Computed values

Calculations on Ba2Cu2O3 (C2/m) with DFT (r2SCAN) yield a density of 5.05 g/cm³, an energy relative to competing phases of 41 meV atom⁻¹ and an atomisation energy per atom of 4.75 eV atom⁻¹.
With DFT (r2SCAN), we obtain for Cd4OS3 (P-43m) a density of 5.12 g/cm³, an energy relative to competing phases of 68 meV atom⁻¹ and an atomisation energy per atom of 2.85 eV atom⁻¹.
Calculations on Cu₃ScSe₃ (R3̄, No. 148) with DFT (r2SCAN) yield a density of 6.07 g/cm³, an energy relative to competing phases of 24 meV atom⁻¹ and an atomisation energy per atom of 4.11 eV atom⁻¹. Experiment gives Cu3ScSe3 (trigonal, P-3) a density of 6.5 g/cm³ (X-ray).
With r²SCAN+rVV10, we obtain for Lu₃BC₃ (Cmcm, No. 63) a density of 9.92 g/cm³, an energy relative to competing phases of -40 meV atom⁻¹, an atomisation energy per atom of 6.84 eV atom⁻¹ and a DOS at E_F of 0.11 per eV per atom.
Calculations on PrFe₄B₄ (P4₂/n, No. 86) with DFT (r2SCAN) yield a density of 6.86 g/cm³, an energy relative to competing phases of 53 meV atom⁻¹ and a DOS at E_F of 0.43 per eV per atom.
With DFT (r2SCAN), we obtain for La2CdO4 (Pnma) a density of 5.87 g/cm³, an energy relative to competing phases of 82 meV atom⁻¹ and an atomisation energy per atom of 5.81 eV atom⁻¹.
Calculations on LiSnSe2 (P-1) with DFT (r2SCAN) yield a density of 4.20 g/cm³, an energy relative to competing phases of 100 meV atom⁻¹ and an atomisation energy per atom of 3.21 eV atom⁻¹.
With DFT (r2SCAN), we obtain for FeSi2 (Cmce) a density of 5.08 g/cm³, an energy relative to competing phases of -100 meV atom⁻¹ and an atomisation energy per atom of 4.95 eV atom⁻¹. Experimentally, FeSi2 (Cmce) has a density of 4.75 g/cm³ (pycnometry).
Calculations on Ca3Hg (Pnma) with DFT (r2SCAN) yield a density of 3.79 g/cm³, an energy relative to competing phases of -11 meV atom⁻¹, an atomisation energy per atom of 2.03 eV atom⁻¹ and a DOS at E_F of 0.48 per eV per atom.
Calculations on Ca4OSe3 (Pmn21) with DFT (r2SCAN) yield a density of 3.08 g/cm³, an energy relative to competing phases of 222 meV atom⁻¹ and an atomisation energy per atom of 4.67 eV atom⁻¹.
Calculations on γ-iron with DFT (r2SCAN) yield a density of 7.64 g/cm³, an energy relative to competing phases of 102 meV atom⁻¹, an atomisation energy per atom of 4.56 eV atom⁻¹ and a DOS at E_F of 0.76 per eV per atom. Experiment gives it a density of 7.65 g/cm³ (γ, fcc, high-temperature phase) and a cohesive energy of 95.2 kcal/mol, or 4.13 eV per atom (γ, standard sublimation enthalpy).
Calculations on Y₃ThN₄ (Cmmm, No. 65) with DFT (r2SCAN) yield a density of 7.48 g/cm³, an energy relative to competing phases of 13 meV atom⁻¹, an atomisation energy per atom of 6.58 eV atom⁻¹ and a DOS at E_F of 0.17 per eV per atom.
With DFT (r2SCAN), we obtain for chalcopyrite copper aluminum ditelluride a density of 5.24 g/cm³, an energy relative to competing phases of -35 meV atom⁻¹ and an atomisation energy per atom of 3.43 eV atom⁻¹. When it is measured, the density is 5.5 g/cm³ (chalcopyrite).
Calculations on Hf₆C₅ (C2/m, No. 12) with DFT (r2SCAN) yield a density of 12.51 g/cm³, an energy relative to competing phases of -14 meV atom⁻¹, an atomisation energy per atom of 7.97 eV atom⁻¹ and a DOS at E_F of 0.21 per eV per atom.
With DFT (r2SCAN), we obtain for CaCd₂ (Imma, No. 74) a density of 5.62 g/cm³, an energy relative to competing phases of -41 meV atom⁻¹, an atomisation energy per atom of 1.78 eV atom⁻¹ and a DOS at E_F of 0.56 per eV per atom.
Calculations on HfZr₅C₅ (Cm, No. 8) with DFT (r2SCAN) yield a density of 7.37 g/cm³, an energy relative to competing phases of 1 meV atom⁻¹, an atomisation energy per atom of 7.61 eV atom⁻¹ and a DOS at E_F of 0.23 per eV per atom.
Calculations on MoPt2-type VPt2 (Immm) with DFT (r2SCAN) yield a density of 16.78 g/cm³, an energy relative to competing phases of -40 meV atom⁻¹ and a DOS at E_F of 0.54 per eV per atom.
With DFT (r2SCAN), we obtain for AlAsO4 (P3121) a density of 3.34 g/cm³, an energy relative to competing phases of -91 meV atom⁻¹ and an atomisation energy per atom of 5.15 eV atom⁻¹. Measurements on it find a density of 3.25 g/cm³ (trigonal, 298 K).
Calculations on SrWN₃ (P1, No. 1) with DFT (r2SCAN) yield a density of 7.25 g/cm³, an energy relative to competing phases of 51 meV atom⁻¹ and an atomisation energy per atom of 5.65 eV atom⁻¹.
With DFT (r2SCAN), we obtain for Sc₅Ti₃N₈ (R3̄m, No. 166) a density of 4.73 g/cm³, an energy relative to competing phases of 4 meV atom⁻¹, an atomisation energy per atom of 6.62 eV atom⁻¹ and a DOS at E_F of 0.27 per eV per atom.
With DFT (r2SCAN), we obtain for ZrCoZn (Cmcm) a density of 7.85 g/cm³, an energy relative to competing phases of 15 meV atom⁻¹, an atomisation energy per atom of 4.26 eV atom⁻¹ and a DOS at E_F of 0.53 per eV per atom.
With DFT (r2SCAN), we obtain for Ni5O6 (C2/m) a density of 6.21 g/cm³, an energy relative to competing phases of 44 meV atom⁻¹ and an atomisation energy per atom of 4.77 eV atom⁻¹.
Calculations on SiTe (R3m) with r²SCAN+rVV10 yield a density of 5.22 g/cm³, an energy relative to competing phases of 316 meV atom⁻¹ and an atomisation energy per atom of 3.43 eV atom⁻¹.
Calculations on CaLa₂Bi₂ (Pnma, No. 62) with DFT (r2SCAN) yield a density of 6.70 g/cm³, an energy relative to competing phases of 90 meV atom⁻¹, an atomisation energy per atom of 3.90 eV atom⁻¹ and a DOS at E_F of 0.58 per eV per atom.
Calculations on Er2OsAl3 (P63/mmc) with DFT (r2SCAN) yield a density of 9.02 g/cm³, an energy relative to competing phases of -113 meV atom⁻¹ and a DOS at E_F of 0.53 per eV per atom.
Calculations on ordered Mg₀.₅Zn₀.₅S (P4̄m2, No. 115) with DFT (r2SCAN) yield a density of 3.03 g/cm³, an energy relative to competing phases of 31 meV atom⁻¹ and an atomisation energy per atom of 3.57 eV atom⁻¹.
With DFT (r2SCAN), we obtain for CaLa5S8 (I-4) a density of 4.94 g/cm³, an energy relative to competing phases of 21 meV atom⁻¹, an atomisation energy per atom of 5.72 eV atom⁻¹ and a DOS at E_F of 0.53 per eV per atom.
With DFT (r2SCAN), we obtain for Y₃ScO (Pm3̄m, No. 221) a density of 4.64 g/cm³, an energy relative to competing phases of 97 meV atom⁻¹, an atomisation energy per atom of 5.04 eV atom⁻¹ and a DOS at E_F of 0.87 per eV per atom.
Calculations on VZn2 (I4/mmm) with DFT (r2SCAN) yield a density of 7.26 g/cm³, an energy relative to competing phases of -23 meV atom⁻¹, an atomisation energy per atom of 2.64 eV atom⁻¹ and a DOS at E_F of 0.31 per eV per atom.
Calculations on La4CoSn (F-43m) with DFT (r2SCAN) yield a density of 6.86 g/cm³, an energy relative to competing phases of 133 meV atom⁻¹, an atomisation energy per atom of 4.23 eV atom⁻¹ and a DOS at E_F of 1.10 per eV per atom.
Calculations on zircon-type samarium chromate(V) with DFT (r2SCAN) yield a density of 5.32 g/cm³, an energy relative to competing phases of -18 meV atom⁻¹ and a DOS at E_F of 0.22 per eV per atom.
Calculations on TiMnFe₄ (P3m1, No. 156) with DFT (r2SCAN) yield a density of 7.05 g/cm³, an energy relative to competing phases of 101 meV atom⁻¹, an atomisation energy per atom of 4.45 eV atom⁻¹ and a DOS at E_F of 0.84 per eV per atom.